cubic Fe$_{2}$MnSi (Fm-3m) by r2SCAN meta-GGA => permittivity at 633 nm (ε1) 12, permittivity at 633 nm (ε2) 21
cubic Nb$_{6}$CrGa (Pm-3) by r2SCAN meta-GGA => permittivity at 633 nm (ε1) -9.5, permittivity at 633 nm (ε2) 28
hexagonal YMgGa (P-62m) by r2SCAN meta-GGA => permittivity at 633 nm (ε1) -2.6, permittivity at 633 nm (ε2) 28
Cu5ZnGa2 (I4/mmm) by r2SCAN meta-GGA => permittivity at 633 nm (ε1) -9.4, permittivity at 633 nm (ε2) 18
monoclinic Y$_{4}$AsPSe$_{2}$ (P2/m) by r2SCAN meta-GGA => permittivity at 633 nm (ε1) 2.4, permittivity at 633 nm (ε2) 1.3
tetragonal PdPt$_{9}$Al$_{2}$ (P4/mmm) by r2SCAN meta-GGA => permittivity at 633 nm (ε1) -8.7, permittivity at 633 nm (ε2) 26
ScRuRhGa (Pmmm) by r2SCAN meta-GGA => permittivity at 633 nm (ε1) 9.6, permittivity at 633 nm (ε2) 17
MgMoRh6 (P4/mmm) by r2SCAN meta-GGA => permittivity at 633 nm (ε1) -9.3, permittivity at 633 nm (ε2) 47
HfPdAl (P-62c) by r2SCAN meta-GGA => permittivity at 633 nm (ε1) 4.9, permittivity at 633 nm (ε2) 26
trigonal Y$_{3}$P$_{2}$Te (P-3m1) by r2SCAN meta-GGA => permittivity at 633 nm (ε1) 6.4, permittivity at 633 nm (ε2) 4.1
monoclinic ordered CoSe$_{1.5}$S$_{0.5}$ (C2/m) by r²SCAN+rVV10 => permittivity at 633 nm (ε1) 2.3, permittivity at 633 nm (ε2) 17
orthorhombic Sc$_{6}$Ni$_{5}$Ge (Cmmm) by r2SCAN meta-GGA => permittivity at 633 nm (ε1) 2.5, permittivity at 633 nm (ε2) 8.5
tetragonal MgAu$_{5}$In$_{2}$ (I4/mmm) by r2SCAN meta-GGA => permittivity at 633 nm (ε1) -22, permittivity at 633 nm (ε2) 18
tetragonal ScZrIn$_{6}$ (P4/mmm) by r2SCAN meta-GGA => permittivity at 633 nm (ε1) -5.1, permittivity at 633 nm (ε2) 31
monoclinic Zr$_{4}$CoBi (P2$_{1}$/m) by r2SCAN meta-GGA => permittivity at 633 nm (ε1) 7.1, permittivity at 633 nm (ε2) 22
La2ScPt4Si3 (P-4m2) by r2SCAN meta-GGA => permittivity at 633 nm (ε1) 2.0, permittivity at 633 nm (ε2) 11
orthorhombic Sr$_{3}$Ag$_{2}$O$_{5}$ (Immm) by r2SCAN meta-GGA => permittivity at 633 nm (ε1) 2.2, permittivity at 633 nm (ε2) 1.4
tetragonal La$_{2}$Zn$_{4}$Ga$_{3}$Sn (P-4m2) by r2SCAN meta-GGA => permittivity at 633 nm (ε1) -1.0, permittivity at 633 nm (ε2) 28
PdPtZn (Cmcm) by r2SCAN meta-GGA => permittivity at 633 nm (ε1) -7.1, permittivity at 633 nm (ε2) 17
tetragonal InSn$_{3}$Te$_{4}$ (P4/mmm) by r²SCAN+rVV10 => permittivity at 633 nm (ε1) -11, permittivity at 633 nm (ε2) 48
tetragonal NbZnAl$_{2}$ (P4/mmm) by r2SCAN meta-GGA => permittivity at 633 nm (ε1) -1.7, permittivity at 633 nm (ε2) 13
cubic Ba$_{4}$LaTa$_{3}$O$_{12}$ (Im-3m) by r2SCAN meta-GGA => permittivity at 633 nm (ε1) 1.0, permittivity at 633 nm (ε2) 0.62
ScZr2Pd (I4/mmm) by r2SCAN meta-GGA => permittivity at 633 nm (ε1) -8.7, permittivity at 633 nm (ε2) 19
monoclinic Ti$_{2}$Pd$_{8}$Au (C2/m) by r2SCAN meta-GGA => permittivity at 633 nm (ε1) -0.92, permittivity at 633 nm (ε2) 31
tetragonal MgIrGa$_{5}$ (P4/mmm) by r2SCAN meta-GGA => permittivity at 633 nm (ε1) -0.82, permittivity at 633 nm (ε2) 34
rhombohedral Cu$_{2}$AuIn$_{4}$ (R-3m) by r2SCAN meta-GGA => permittivity at 633 nm (ε1) -20, permittivity at 633 nm (ε2) 20
tetragonal HfPdPtZn (I-4m2) by r2SCAN meta-GGA => permittivity at 633 nm (ε1) 4.0, permittivity at 633 nm (ε2) 22
tetragonal Sr$_{3}$BiS$_{4}$ (I4/mmm) by r²SCAN+rVV10 => permittivity at 633 nm (ε1) 1.2, permittivity at 633 nm (ε2) 0.26
monoclinic Ba$_{3}$Pt$_{2}$Ag$_{4}$ (C2/m) by r2SCAN meta-GGA => permittivity at 633 nm (ε1) 0.97, permittivity at 633 nm (ε2) 12
tetragonal V$_{3}$Cr$_{2}$Al (P4/mmm) by r2SCAN meta-GGA => permittivity at 633 nm (ε1) 13, permittivity at 633 nm (ε2) 25
tetragonal Ag$_{2}$HgGeTe$_{4}$ (I-42m) by r²SCAN+rVV10 => permittivity at 633 nm (ε1) 7.0, permittivity at 633 nm (ε2) 6.4
hexagonal Sc$_{2}$RhAl$_{3}$ (P6$_{3}$/mmc) by r2SCAN meta-GGA => permittivity at 633 nm (ε1) -2.5, permittivity at 633 nm (ε2) 22